Computed values

formula, space group, method, result
rhombohedral NaCrO2, "R3m, #160", r²SCAN+U, maximum on-site magnetic moment 2.44 μ_B; magnetization 0.00 T; energy by which FM order is favored over the best competing order -28 meV per magnetic atom
monoclinic K2Co(CO3)2, "C2/m, #12", PBEsol, crystal density 3.28 g/cm^3